Simulation summary

Formula  Symmetry  Functional  Remark  Formation energy referenced to the C2/m phases of Mg5NbO6 and Ca5NbO6 [meV per atom]
CaMg4NbO6  C2/m  WC  doubtful: it includes the strain energy of another functional's geometry  3.083
Ca4MgNbO6  #12  WC  doubtful: it includes the strain energy of another functional's geometry  24.56